DFT results

[DFT (r2SCAN)] GaZn2Ag8(110) slab [C2/m], 7.8 Å thick film: density of electronic states g(E) within roughly 0.2 eV on either side of the Fermi level = 0.276 states/eV per atom
[vdW-DF-C09] Ba4P2O(110) slab [Cmce], 13.0 Å thick film: EA = 0.40 eV
[hybrid DFT (HSE06)] Na5RbAs2(010) slab [Immm], 13.4 Å thick film: ionisation energy = 2.86 eV
[hybrid DFT (HSE06)] Ni2NbSi2 [I4/mmm], Co incorporated on the Ni sublattice (CoNi), 1 out of 10: density of electronic states g(E) within roughly 0.4 eV on either side of the Fermi level = 0.278 states/eV per atom, spin polarization around the Fermi energy = -7.79 %, net spin magnetic moment per cell = 3.011 Bohr magnetons, maximum site-projected spin moment = 1.509 Bohr magnetons
[DFT-PBEsol] MgAg2Sn [P4/mmm], Al substituting for Sn, 1 in 8: density of electronic states g(E) within roughly 0.4 eV on either side of the Fermi level = 0.295 states/eV per atom
[r2SCAN+rVV10] WO3 [Pm-3m], Re incorporated on the W sublattice (ReW), 1 out of 8 (remark: doubtful): net spin magnetic moment per cell = 0.333 Bohr magnetons, maximum site-projected spin moment = 0.062 Bohr magnetons
[DFT (LDA)] RuU2C2(001) slab [I4/mmm], 12.3 Å thick film (remark: doubtful): vacuum work function = 3.48 eV
[DFT (r2SCAN)] MgLa2GeO6 [R-3], Na substituting for La, 1 in 8: net spin magnetic moment per cell = 1.999 Bohr magnetons, maximum site-projected spin moment = 0.127 Bohr magnetons
[r2SCAN+D3(BJ)] ZnMgO2 [Cmmm], N incorporated on the O sublattice (NO) (site 3 of 4), 1 out of 12: substitutional energy = 5.04 eV
[DFT (r2SCAN)] Al2CuIrRu2 [P4/mmm], In incorporated on the Ru sublattice (InRu), 1 out of 8 (remark: doubtful): substitutional energy = 0.00 eV
[r2SCAN+rVV10] Co5Ga3Sn2 [P21/m], neutral Sn interstitial, 40-atom cell, from the pure elements (remark: doubtful: a label or description may not fit the structure that was computed): energy of formation = 1.56 eV
[DFT-PBEsol] anticotunnite Mg2Si, Cu incorporated on the Mg sublattice (CuMg) (12-fold site), 1 out of 16: substitutional energy = 0.22 eV
[hybrid DFT (HSE06)] Nb4ZnSi [P4/mcc]: calculated band gap = 0.00 eV
[PET-OMAD-S (machine-learned potential)] Sn4Zn3AgBa2 [P-4m2], neutral Ba interstitial (Ba(i)), 30-atom simulation cell, with respect to the elemental phases: energy of formation = 3.31 eV
[r2SCAN+SOC] Ca2AgGa3Al4 [P-4m2], neutral Ag-on-Ca antisite, 30-atom cell: density of electronic states g(E) within roughly 0.4 eV on either side of the Fermi level = 0.255 states/eV per atom
[SOGGA] Re2S3Te [P-1]: calculated largest eigenvalue gap in the neighborhood of the Fermi level = 0.898 eV, calculated HOMO-LUMO energy gap ΔE_HL = 0.898 eV